DFT results

Compound, System, Theory, Remark, Core-level Zr 3d binding-energy shift (relative to the mean line inside the orthorhombic Hf0.5Zr0.5O2 without the defect) [eV]
orthorhombic Hf0.5Zr0.5O2(100) on amorphous SiO2, Zr atom (bonded to 6 O at 2.05 to 2.26 Å and 1 Si at 2.83 Å; 4.0 Å from the defect's centre; 1.4 Å into the orthorhombic Hf0.5Zr0.5O2 from the interface) at an O vacancy with added H (charge -1; 0.3 Å into the amorphous SiO2 from the interface) in a stack, HSE06 ΔSCF, atoms' shifts narrowly missed their lab check; one small model of the interface; the alloy is an ordered stand-in; atoms move off their sites, -0.46